{"formula": "V8Ta3Zr", "sg": "P3m1, #156", "case": "neutral vacancy on the vanadium sublattice (site 1 of 4), calculated in a cell of 36 atoms", "xc": "WC", "electronic density of states near the Fermi level (within about 0.4 eV) [states/eV per atom]": 1.225}